When the (100) surface of NbSiAs (P4/nmm) (5.3 Å film) is calculated with r²SCAN, the vacuum work function is 4.59 eV.
We ran GGA-PBE on a (100)-oriented surface of tetragonal CsO2 (8.9 Å film) and found that its vacuum work function is 3.50 eV.
When the (001) surface of CaGe (Cmcm) (11.8 Å film) is calculated with GGA-PBE, the vacuum work function is 3.41 eV.
When a slab cut parallel to the (100) plane of Pt2GeSi (about 7 Å thick ({110} on the underlying tetragonal axes), with Ti for the outermost Ge) is calculated with GGA-PBEsol, the vacuum work function is 4.60 eV.
When a (010)-oriented surface of NbW2Mo (Imm2) (9.1 Å film) is calculated with GGA-PBEsol, the vacuum work function is 4.68 eV.
We ran GGA-PBE on a (100) film of RuNi (about 8 Å thick ({111} on the underlying cubic axes), with Rh for the outermost Ni) and found that its vacuum work function is 5.33 eV.
We ran PBE+D3(BJ) on a (100)-oriented surface of In2Te5 (I4/m) (4.0 Å film) and found that its vacuum work function is 5.28 eV.
We ran GGA-PBEsol on a (110)-oriented surface of cubic Na3Bi (13.4 Å film) and found that its vacuum work function is 3.48 eV.
When a (001)-oriented surface of TaAg (P4/nmm) (6.0 Å film) is calculated with GGA-PBEsol, the vacuum work function is 4.79 eV.
When the (100) surface of SrAgNiAs2 (I-4m2) (6.4 Å film) is calculated with r²SCAN, the vacuum work function is 3.80 eV.
We ran optB88-vdW on the (101) surface of AuTl2 (I4/mcm) (6.8 Å film) and found that its vacuum work function is 3.65 eV.
We ran LDA on a slab cut parallel to the (10-10) plane of ZrN (about 11 Å thick, with As for the outermost N) and found that its vacuum work function is 5.10 eV.
When a slab cut parallel to the (001) plane of GdSb (about 9 Å thick, with Lu for the outermost Gd) is calculated with LDA, the vacuum work function is 4.34 eV.
When a (110)-oriented surface of B2 CoAl (16.1 Å film) is calculated with GGA-PBE, the vacuum work function is 4.85 eV.
We ran GGA-PBE on a (010)-oriented surface of Hf2Zr3C2N3 (Immm) (4.6 Å film) and found that its vacuum work function is 2.10 eV.
As measured, TaN (phase not stated) has a work function of 4.3 eV (film, approximate, gate metal). We ran GGA-PBEsol on a (10-10)-oriented surface of TaN (P63/mmc) (7.5 Å film) and found that its vacuum work function is 4.40 eV.